formula; symmetry; case; method; remark; result
amorphous InGaZnO4; -; "O atom (neighbours Zn at 1.94 Å (which has 4 O), Zn at 1.97 Å (4 O), In at 2.16 Å (4 O), In at 2.16 Å (5 O); 2.74 Å from the defect) at an O vacancy holding two H (charge 0; as two H on metals; the missing O was bonded to 1 In, 1 Ga and 1 Zn; nearest metals Ga at 1.9 Å, Zn at 2.3 Å, In at 2.5 Å, Ga at 2.8 Å and Ga at 3.1 Å)"; LAK ΔSCF on r2SCAN geometries; "not checked against measurements; a learned potential made the glass; includes a lasting rearrangement of the glass"; O 1s binding energy relative to the average for oxygen in the defect-free film -0.15 eV
3-atom bismuth cluster on the (0001) surface of ruthenium; -; lowest-energy structure found, unreacted with the surface; RPBE; the same calculation in r2SCAN+rVV10 missed its lab check; "cluster binding energy per atom vs. separated adatoms on the surface (positive = bound) 0.04 eV; energy cost of splitting off one atom as an isolated adatom 0.06 eV; E_b/n relative to isolated gas-phase atoms (positive = bound) 3.64 eV"
gas-phase release of a singly charged fluorine cation from CHF2CN⁺ to form CHFCN; -; parent molecule: difluoroacetonitrile; ωB97M-V//ωB97X-D3(BJ); not checked against measurements; energy of dissociation at 0 K 8.97 eV
NiAl (nickel monoaluminide); Pm-3m; gold substituting for nickel; optB86b-vdW on r2SCAN geometries; not checked against measurements; solution energy of Au relative to bulk Au and bulk Ni 1.08 eV
S substituting for one Nb atom at a depth of 0.7 Å in Si-terminated NbSi2(10-12); -; S shifts off the site during geometry optimization; r2SCAN+rVV10 on rescaled rev-vdW-DF2 geometries; the same calculation in rev-vdW-DF2 missed its lab check on pure metals; "E_f(S_Nb) referenced to H2S(g) − H2(g) and solid Nb 1.11 eV; seg. energy (ref. like site at depth 4.1 Å, negative favors this site) -3.26 eV"
one extra Sb atom in 7% F fluorosilicate glass (SiOF); -; defect charge +2, energetically preferred site of each cell, arithmetic mean over cells; r2SCAN meta-GGA; "this method missed its lab check; the glass is a bond-switching model"; nearest-neighbor distance of Sb 2.21 Å
the 180° domain wall on (010) in polar orthorhombic (Pca21) ZrO2; -; with the tetragonal pattern kept and the polar layers in register, at +1% biaxial strain across the polar axis; LDA on r2SCAN+rVV10 geometries; not checked against measurements; "σ_DW 334 mJ/m²; barrier for the whole wall to move one step, with oxygen staying in its cation tetrahedron 9.7 mJ/m²"
TiC (titanium monocarbide); Fm-3m; vacancy-mediated cobalt diffusion, substitutional on the C site, paired with V_C; HSE06 on r2SCAN geometries; "not checked against measurements; a lower path may be missing; a hybrid on so coarse a k-mesh is unreliable in a metal; activation energies built on it missed their lab check"; E_m (3D) 2.08 eV
clean (110) facet of W; -; "reaction HfCl4 → HfCl3* + Cl* at a full inhibitor layer of trimethylamine (bound by NMe3 → C3H8N* + ½ H2; 3.4 per nm²), less one molecule per cell,, in-plane cell area 1.48 nm²"; r2SCAN+rVV10; the inhibitors move aside, over an unknown barrier; "Bader charge of the reacting W atom at the transition state 0.20 e; Bader charge of the reacting Hf atom at the transition state 1.84 e; Bader charge of the reacting Cl atom at the transition state -0.67 e"
isolated C⁰–Os⁰ atom pair; -; lowest state identified, spin-unrestricted SCF; scalar-relativistic Hartree-Fock; unlike r2SCAN's; "number of unpaired electrons (n_α − n_β) at r = 0.2 Å 2; number of unpaired electrons (n_α − n_β) at r = 0.25 Å 2; number of unpaired electrons (n_α − n_β) at r = 0.8 Å 2; number of unpaired electrons (n_α − n_β) at r = 0.9 Å 2; number of unpaired electrons (n_α − n_β) at r = 1 Å 2"
Si(001) surface with a 2×1 surface unit cell and H termination; -; reaction H(g) + H* → H2(g) (abstraction by a radical) at a surface Si atom, in-plane supercell area 2.36 nm²; RPBE//r2SCAN+rVV10; not checked against measurements; "overall reaction energy, from separated reactants to separated products -1.22 eV; ΔE_rxn from the separated reactants to the adsorbed products, prior to desorption -1.22 eV; E_des (product) 0.00 eV"
amorphous In-Ga oxide (In:Ga = 1:2); -; "O atom (bonded to 3 Ga; 2.88 Å from the defect) at an O vacancy (charge +2; the missing O was bonded to 1 In and 2 Ga; nearest metals Ga at 2.1 Å, In at 2.1 Å, Ga at 2.2 Å, Ga at 2.6 Å and Ga at 3.4 Å)"; LAK on r2SCAN geometries; "such values missed their lab check; a learned potential made the glass; includes a lasting rearrangement of the glass"; C_Q (e²qQ/h) of ¹⁷O 4.16 MHz